First-principles data

Compound, System, Functional, Remark, Result
a-InGaZnO (In:Ga:Zn = 1:3:6), "Zn atom (neighbours O at 2.01, 2.02 and 2.06 Å; H at 1.69 Å; nearest metal Zn at 2.88 Å; 1.69 Å from the defect) at an O vacancy holding one H (charge +1; as H on metal; the missing O was bonded to 1 Ga and 3 Zn; nearest metals Zn at 1.8 Å, Zn at 1.8 Å, Zn at 2.7 Å, Zn at 2.9 Å and Ga at 2.9 Å)", LAK on r2SCAN geometries, such values missed their lab check; a learned potential made the glass; includes a lasting rearrangement of the glass, quadrupole coupling C_Q of ⁶⁷Zn 23.5 MHz; field-gradient asymmetry η 0.34
a-InGaZnO (In:Ga:Zn = 1:4:1), "Zn atom (bonded to 5 O; to 4 O without the defect; 2.69 Å from the defect) at interstitial H (charge -1; as a hydroxyl; nearest metals Zn at 2.4 Å, Ga at 2.5 Å, In at 2.6 Å, Zn at 2.7 Å and Zn at 2.7 Å)", HSE06 on r2SCAN geometries, "such values missed their lab check; a learned potential made the glass; it may ionize in a larger cell; metals trap two of the electrons, and in HSE06 such forms are almost never as stable as charge +1", quadrupole coupling C_Q of ⁶⁷Zn -8.4 MHz
amorphous Ga-Zn oxide (Ga:Zn = 1:5), "Zn atom (bonded to 4 O at 1.90 to 2.16 Å), defect-free, quenched sample 6", HSE06 on r2SCAN geometries, such values missed their lab check; a learned potential made the glass, quadrupole coupling C_Q of ⁶⁷Zn -19.9 MHz
a-InGaZnO (In:Ga:Zn = 5:1:6), "Zn atom (bonded to 4 O; 3.78 Å from the defect) at an O vacancy (charge +2; the missing O was bonded to 4 Zn; nearest metals Zn at 2.0 Å, Zn at 2.1 Å, Zn at 2.1 Å, Zn at 2.3 Å and Ga at 3.3 Å)", LAK on r2SCAN geometries, such values missed their lab check; a learned potential made the glass, quadrupole coupling C_Q of ⁶⁷Zn 20.8 MHz
amorphous indium-zinc oxide (1:5 In:Zn), "Zn atom (bonded to 4 O at 1.90 to 2.16 Å), defect-free, quenched sample 3", HSE06 on r2SCAN geometries, such values missed their lab check; a learned potential made the glass, quadrupole coupling C_Q of ⁶⁷Zn 26.3 MHz
a-InGaZnO (In:Ga:Zn = 2:1:3), "Zn atom (bonded to 4 O; 3.82 Å from the defect) (the lower in coupling of 2 such) at interstitial H (charge +1; as a hydroxyl; nearest metals Ga at 2.4 Å, In at 2.5 Å, Zn at 2.6 Å, Zn at 2.7 Å and In at 3.2 Å)", HSE06 on r2SCAN geometries, such values missed their lab check; a learned potential made the glass; includes a lasting rearrangement of the glass, quadrupole coupling C_Q of ⁶⁷Zn -20.6 MHz
amorphous Ga-Zn oxide (Ga:Zn = 1:1), "Zn atom (bonded to 4 O; 3.32 Å from the defect) at interstitial H (charge -1; as H on metal; nearest metals Ga at 1.6 Å, Zn at 2.1 Å, Ga at 2.9 Å, Zn at 3.0 Å and Zn at 3.3 Å)", DFT-r2SCAN, such values missed their lab check; a learned potential made the glass; usually not the lowest form at this charge, quadrupole coupling C_Q of ⁶⁷Zn 9.2 MHz; field-gradient asymmetry η 0.62
a-InGaZnO (In:Ga:Zn = 1:2:1), "Zn atom (bonded to 3 O; to 4 O without the defect; 3.24 Å from the defect) at an O vacancy (charge +2; the missing O was bonded to 2 Ga and 1 Zn; nearest metals Ga at 1.9 Å, Zn at 2.3 Å, Ga at 2.6 Å, Zn at 3.2 Å and Zn at 3.2 Å)", LAK on r2SCAN geometries, such values missed their lab check; a learned potential made the glass, quadrupole coupling C_Q of ⁶⁷Zn 53.7 MHz
amorphous indium-zinc oxide (2:1 In:Zn), "Zn atom (bonded to 4 O at 1.93 to 1.99 Å), defect-free, quenched sample 8", HSE06 on r2SCAN geometries, such values missed their lab check; a learned potential made the glass, quadrupole coupling C_Q of ⁶⁷Zn -15.7 MHz
amorphous gallium-zinc oxide (1:2 Ga:Zn), "Zn atom (bonded to 4 O; 3.36 Å from the defect) at an O vacancy (charge 0; the missing O was bonded to 1 Ga and 2 Zn; nearest metals Zn at 1.6 Å, Zn at 1.6 Å, Ga at 1.6 Å, Zn at 3.3 Å and Zn at 3.4 Å)", LAK on r2SCAN geometries, such values missed their lab check; a learned potential made the glass, quadrupole coupling C_Q of ⁶⁷Zn 12.8 MHz
amorphous gallium-zinc oxide (2:1 Ga:Zn), "Zn atom (bonded to 5 O; to 4 O without the defect; 2.53 Å from the defect) at interstitial H (charge -1; as a hydroxyl; nearest metals Ga at 2.5 Å, Zn at 2.5 Å, Zn at 2.5 Å, Ga at 3.0 Å and Ga at 3.0 Å)", LAK on r2SCAN geometries, such values missed their lab check; a learned potential made the glass; metals trap two of the electrons; includes a lasting rearrangement of the glass, quadrupole coupling C_Q of ⁶⁷Zn 15.5 MHz
amorphous In-Zn oxide (In:Zn = 1:3), "Zn atom (bonded to 4 O; 2.77 Å from the defect) at interstitial H (charge +1; as a hydroxyl; nearest metals Zn at 2.3 Å, Zn at 2.5 Å, Zn at 2.5 Å, Zn at 2.5 Å and In at 2.6 Å)", LAK on r2SCAN geometries, such values missed their lab check; a learned potential made the glass, quadrupole coupling C_Q of ⁶⁷Zn 5.2 MHz